gallium antimonide-I (strained +6.75% in shear between [110] and [001]) was studied in HSE06 hybrid DFT, where its E_strained − E_unstrained equals 19.18 meV per atom and its shear stress equals 3.195 GPa. Within DFT (PBEsol), Al2NP (Pmc21) (-3% uniaxial strain along [010]) is found to have an E_strained − E_unstrained of 6.650 meV per atom and a uniaxial stress σ (positive in tension) of -4.703 GPa. Within SevenNet-0 (machine-learned potential), Rb2CdF4 (rubidium cadmium fluoride) (I4/mmm) ((001) plane strained biaxially by +1.6%) is found to have an E_strained − E_unstrained of 2.014 meV per atom and a mean in-plane stress (negative in compression) of 0.975 GPa. NaLi2AgI4 (sodium lithium silver iodide) (I-42m) (under uniaxial strain of -4.5% in the [110] direction, other dimensions fixed) was studied in r2SCAN meta-GGA, where its E_strained − E_unstrained equals 5.330 meV per atom and its uniaxial stress σ (positive in tension) equals -1.076 GPa. Within r2SCAN meta-GGA, ordered Mg0.75Zn0.25O (R-3m) ([1-100] axis strained uniaxially by +0.8%) is found to have an E_strained − E_unstrained of 0.499 meV per atom and a uniaxial stress σ (positive in tension) of 2.325 GPa. rock salt aluminum nitride ([111] axis strained uniaxially by +1.6%) was studied in DFT (PBEsol), where its E_strained − E_unstrained equals 4.315 meV per atom and its uniaxial stress σ (positive in tension) equals 10.48 GPa. Within DFT (PBEsol), B2PSb (R3m) ([11-20] axis strained uniaxially by -1%) is found to have an E_strained − E_unstrained of 1.220 meV per atom and a uniaxial stress σ (positive in tension) of -2.695 GPa. Si7C (Pmm2) ([100] axis strained uniaxially by -2.4%) was studied in LAK, where its E_strained − E_unstrained equals 6.763 meV per atom and its uniaxial stress σ (positive in tension) equals -5.042 GPa. ordered In0.75Al0.25P0.25As0.75 (R3m) ([1-100] axis strained uniaxially by +1.5%) was studied in r2SCAN+D4, where its E_strained − E_unstrained equals 1.638 meV per atom and its uniaxial stress σ (positive in tension) equals 1.349 GPa. lithium oxide (Pnma) ([010] axis strained uniaxially by +0.5%) was studied in DFT (PBEsol), where its E_strained − E_unstrained equals 0.090 meV per atom and its uniaxial stress σ (positive in tension) equals 0.756 GPa. ordered Sr2Cd0.5Hg0.5As2 (Cm) ((001) plane strained biaxially by +0.5%) was studied in PET-OMat-S (machine-learned potential), where its E_strained − E_unstrained equals 0.376 meV per atom and its mean in-plane stress (negative in compression) equals 0.395 GPa. zinc tin phosphide (P-4m2) (+1.6% equibiaxial strain in (001), other strain components zero) was studied in r2SCAN meta-GGA, where its E_strained − E_unstrained equals 5.823 meV per atom and its mean in-plane stress (negative in compression) equals 2.587 GPa. Within DFT (PBEsol), Ag2Ga2SeSTe2 (C2) (+1% biaxial strain in the (001) plane) is found to have an E_strained − E_unstrained of 1.136 meV per atom and a mean in-plane stress (negative in compression) of 0.708 GPa. ordered Sc0.5Al0.5N (P3m1) ((11-20) plane strained biaxially by +2%) was studied in PET-MAD-S 1.6 (machine-learned potential), where its E_strained − E_unstrained equals 8.688 meV per atom and its mean in-plane stress (negative in compression) equals 5.639 GPa. the V-In compound V2In (I4/mmm) ((001) plane strained biaxially by -1%) was studied in PET-MAD-S 1.6 (machine-learned potential), where its E_strained − E_unstrained equals 1.960 meV per atom and its mean in-plane stress (negative in compression) equals -1.990 GPa. Within optB88-vdW, wurtzite ZnS (P63mc) (-2.4% uniaxial strain along [11-20], other dimensions held) is found to have an E_strained − E_unstrained of 4.365 meV per atom and a uniaxial stress σ (positive in tension) of -2.929 GPa. ordered RbAgSe0.5Te0.5 (P-6m2) ((10-10) plane strained biaxially by -1%) was studied in r2SCAN+SOC, where its E_strained − E_unstrained equals 1.003 meV per atom and its mean in-plane stress (negative in compression) equals -0.508 GPa. L10 AuCu ([110] axis strained uniaxially by +1%) was studied in EAM (force field), where its E_strained − E_unstrained equals 0.258 meV per atom and its uniaxial stress σ (positive in tension) equals 0.575 GPa. wolframite indium niobate (strained +1.5% in shear between [100] and [010]) was studied in r2SCAN meta-GGA, where its E_strained − E_unstrained equals 0.506 meV per atom and its shear stress equals 0.895 GPa. Within DFT (PBEsol), NaAgCdGeSe4 (I-4) (-0.5% uniaxial strain along [100]) is found to have an E_strained − E_unstrained of 0.048 meV per atom and a uniaxial stress σ (positive in tension) of -0.112 GPa. ZrW2S5Se (Cm) (+2.25% equibiaxial strain in (001), other strain components zero) was studied in rev-vdW-DF2, where its E_strained − E_unstrained equals 7.954 meV per atom and its mean in-plane stress (negative in compression) equals 2.645 GPa. Within DFT (PBEsol), SrLi2SiTe4 (I-42m) (+2.4% biaxial strain in the (001) plane, other dimensions held) is found to have an E_strained − E_unstrained of 7.173 meV per atom and a mean in-plane stress (negative in compression) of 1.542 GPa. AcRhH6 (actinium rhodium hydride) (R-3m) ((0001) plane strained biaxially by -3%) was studied in PBEsol+SOC, where its E_strained − E_unstrained equals 8.615 meV per atom and its mean in-plane stress (negative in compression) equals -4.724 GPa. Within Tersoff (force field), beryllium oxide (I4/m) ((001) plane strained biaxially by +3%) is found to have an E_strained − E_unstrained of 17.66 meV per atom and a mean in-plane stress (negative in compression) of 9.503 GPa.